isolated slab with 6 metal-atom layers built from bulk non-polar Pbcn HfO$_{2}$ in the (100) orientation, indexed on a 4.9 × 5.7 × 5.2 Å cell, at +3% biaxial strain, bare by r2SCAN+rVV10 (remark: not checked against measurements; the k-mesh can miss a band edge) => ionization energy averaged over both surfaces 7.86 eV, electron affinity averaged over both surfaces 3.11 eV, theoretical band gap (counting any surface states) 4.75 eV
free-standing Hf$_{0.5}$Zr$_{0.5}$O$_{2}$ slab (parent phase: antipolar orthorhombic Pbca, orientation: (100), cation layers: 6), indexed on a 10.0 × 5.2 × 5.1 Å cell, Hf and Zr in alternate planes, 1×2 cell, bare by HSE06 on r2SCAN+rVV10 geometries (remark: this method missed its lab check; the k-mesh can miss a band edge) => ionisation potential from the bulk valence band maximum averaged over the two faces 8.59 eV
Pca2_1 ZrO$_{2}$ (010) slab in vacuum (4 cation layers), polar axis c, bare by HSE06 on r2SCAN+rVV10 geometries (remark: this method missed its lab check; the k-mesh can miss a band edge) => ionisation potential from the bulk valence band maximum averaged over the two faces 8.39 eV